Relaxed structures from a DFT study of the aqueous equilibrium [Zn(C10H12N2O8)]²⁻ + H2O ⇌ [Zn(C10H12N2O8)(OH)]³⁻ + H⁺; ligand, in any protonation state: ethylenediaminetetraacetate

They can include metastable forms and fragments. Learned potentials proposed many of the starting structures.

A dissolved species (10 C, 13 H, 2 N, 9 O and 1 Zn atoms, charge -3, singlet), relaxed in B3LYP-D4 in a continuum of water:
35
pbc="F F F"
Zn -0.27 -1.403 0.338
O -0.852 0.94 3.738
C -0.469 0.363 2.692
O -1.087 -0.594 2.133
C 0.867 0.826 2.095
N 1.127 0.402 0.713
C 2.497 -0.079 0.496
C 3.671 0.906 0.666
O 4.813 0.411 0.437
O 3.453 2.097 1.011
C 0.693 1.397 -0.287
C -0.821 1.437 -0.453
N -1.367 0.138 -0.883
C -1.089 -0.153 -2.297
C 0.123 -1.055 -2.561
O 0.579 -1.743 -1.598
O 0.56 -1.092 -3.735
C -2.78 -0.05 -0.549
C -3.143 -1.532 -0.368
O -2.2 -2.334 -0.085
O -4.351 -1.851 -0.471
H 0.929 1.92 2.204
H 1.639 0.4 2.753
H 2.561 -0.492 -0.521
H 2.68 -0.922 1.181
H 1.171 1.146 -1.245
H 1.036 2.408 -0.014
H -1.296 1.71 0.499
H -1.075 2.231 -1.178
H -1.946 -0.686 -2.735
H -0.97 0.777 -2.877
H -3.452 0.403 -1.297
H -2.988 0.437 0.415
O 0.634 -2.926 1.222
H 1.123 -3.437 0.562

A dissolved species (10 C, 15 H, 2 N, 10 O and 1 Zn atoms, charge -3, singlet), relaxed in B3LYP-D4 in a continuum of water:
38
pbc="F F F"
Zn 0.53 0.406 -1.234
O -0.555 -1.244 -1.914
C -0.738 -2.288 -1.212
O -1.488 -3.234 -1.542
C 0.041 -2.441 0.097
N 0.688 -1.219 0.591
C 1.969 -1.497 1.265
C 3.03 -2.333 0.535
O 3.854 -2.925 1.274
O 3.06 -2.366 -0.732
C -0.17 -0.53 1.581
C -1.429 0.097 1.009
N -1.15 1.183 0.048
C -0.609 2.391 0.689
C 0.921 2.458 0.788
O 1.403 3.305 1.575
O 1.613 1.693 0.046
C -2.293 1.448 -0.84
C -3.613 1.956 -0.226
O -4.584 2.012 -1.035
O -3.659 2.297 0.985
H 0.801 -3.204 -0.118
H -0.635 -2.878 0.854
H 2.447 -0.531 1.497
H 1.788 -1.998 2.234
H 0.436 0.239 2.079
H -0.473 -1.244 2.37
H -2.04 -0.659 0.498
H -2.028 0.472 1.854
H -0.903 3.27 0.095
H -1.023 2.537 1.699
H -1.982 2.19 -1.589
H -2.519 0.525 -1.393
O 2.386 -0.303 -2.107
O 0.221 1.646 -2.783
H 3.094 0.344 -1.969
H 2.652 -1.113 -1.568
H 0.958 1.536 -3.399

A dissolved species (10 C, 13 H, 2 N, 9 O and 1 Zn atoms, charge -3, singlet), relaxed in B3LYP-D4 in a continuum of water:
35
pbc="F F F"
Zn -0.049 -0.03 -1.355
O -1.728 1.289 -1.055
C -2.638 0.896 -0.263
O -3.642 1.571 0.064
C -2.541 -0.531 0.288
N -1.2 -1.132 0.234
C -1.247 -2.528 -0.204
C -1.43 -2.648 -1.724
O -1.101 -1.647 -2.43
O -1.855 -3.738 -2.174
C -0.439 -0.925 1.478
C 0.061 0.507 1.595
N 0.98 0.899 0.499
C 2.286 0.237 0.657
C 2.445 -1.083 -0.103
O 1.617 -1.353 -1.025
O 3.423 -1.804 0.208
C 1.098 2.368 0.502
C 1.911 3.043 -0.614
O 2.454 2.359 -1.521
O 1.967 4.302 -0.523
H -2.943 -0.549 1.315
H -3.23 -1.125 -0.331
H -2.038 -3.103 0.308
H -0.287 -3.011 0.03
H -1.061 -1.151 2.363
H 0.403 -1.629 1.491
H -0.79 1.201 1.591
H 0.563 0.63 2.572
H 3.074 0.892 0.263
H 2.516 0.061 1.722
H 0.083 2.787 0.443
H 1.523 2.717 1.464
O 0.555 0.815 -3.033
H 1.259 1.413 -2.732

A dissolved species (10 C, 13 H, 2 N, 9 O and 1 Zn atoms, charge -3, singlet), relaxed in B3LYP-D4 in a continuum of water:
35
pbc="F F F"
Zn -0.8 0.703 -0.973
O -0.648 2.5 0.286
C 0.536 2.911 0.48
O 0.837 4.041 0.933
C 1.688 1.972 0.102
N 1.265 0.575 -0.03
C 2.121 -0.221 -0.919
C 3.596 -0.463 -0.534
O 4.081 0.068 0.498
O 4.23 -1.209 -1.336
C 1.004 -0.05 1.284
C 0.052 -1.234 1.179
N -1.228 -0.874 0.539
C -1.812 -2.015 -0.174
C -1.262 -2.179 -1.595
O -0.79 -1.143 -2.156
O -1.358 -3.307 -2.132
C -2.193 -0.239 1.437
C -3.234 0.579 0.655
O -2.936 0.916 -0.533
O -4.297 0.883 1.243
H 2.073 2.318 -0.871
H 2.5 2.101 0.835
H 2.121 0.261 -1.909
H 1.661 -1.207 -1.066
H 0.569 0.717 1.94
H 1.939 -0.386 1.76
H 0.516 -2.028 0.578
H -0.116 -1.656 2.186
H -1.684 -2.955 0.389
H -2.895 -1.86 -0.292
H -1.668 0.464 2.1
H -2.709 -0.973 2.08
O -0.569 1.787 -2.608
H -0.589 1.202 -3.377

A dissolved species with 12 outer waters (10 C, 37 H, 2 N, 21 O and 1 Zn atoms, charge -3, singlet), relaxed in B3LYP-D4 in a continuum of water:
71
pbc="F F F"
Zn -0.564 -0.576 -0.37
O -1.419 2.065 2.706
C -0.981 1.458 1.699
O -1.632 0.577 1.057
C 0.448 1.786 1.263
N 0.904 1.133 0.028
C 2.221 0.496 0.145
C 3.45 1.394 0.335
O 4.567 0.794 0.223
O 3.311 2.612 0.596
C 0.788 1.992 -1.169
C -0.646 2.106 -1.672
N -1.213 0.792 -2.025
C -0.662 0.252 -3.277
C 0.515 -0.711 -3.105
O 0.639 -1.289 -1.98
O 1.26 -0.909 -4.09
C -2.676 0.75 -1.998
C -3.203 -0.641 -1.632
O -2.424 -1.443 -1.049
O -4.41 -0.895 -1.899
H 0.533 2.883 1.198
H 1.088 1.474 2.101
H 2.391 -0.11 -0.753
H 2.201 -0.206 0.991
H 1.431 1.568 -1.954
H 1.166 3.006 -0.964
H -1.28 2.554 -0.896
H -0.662 2.788 -2.541
H -1.438 -0.333 -3.795
H -0.365 1.061 -3.964
H -3.126 1.075 -2.952
H -3.044 1.432 -1.218
O -0.029 -1.994 0.914
H 0.725 -2.492 0.563
O -2.183 -0.03 4.368
H -2.74 -0.523 3.719
H -1.972 0.802 3.883
O 2.352 -2.985 -0.791
H 2.343 -3.857 -1.211
H 1.762 -2.417 -1.35
O -3.489 -1.126 2.196
H -2.918 -0.476 1.725
H -3.05 -1.993 2.019
O 7.031 1.842 0.523
H 6.118 1.453 0.436
H 7.406 1.428 1.315
O -2.07 -3.438 1.635
H -1.809 -3.887 2.452
H -1.243 -2.925 1.341
O -5.39 -3.205 -0.809
H -5.03 -2.376 -1.216
H -6.261 -3.319 -1.216
O 0.338 -1.241 3.464
H -0.513 -0.86 3.756
H 0.202 -1.499 2.508
O 5.515 4.194 1.011
H 6.221 3.524 0.897
H 4.698 3.654 0.867
O 4.052 -0.934 -3.751
H 4.287 -1.149 -2.819
H 3.072 -0.989 -3.794
O -6.04 0.858 -3.207
H -5.441 0.231 -2.729
H -6.925 0.479 -3.105
O 4.742 -1.587 -1.12
H 3.932 -2.111 -0.927
H 4.648 -0.754 -0.594
O -3.509 0.458 6.721
H -3.023 0.277 5.878
H -2.974 0.032 7.407
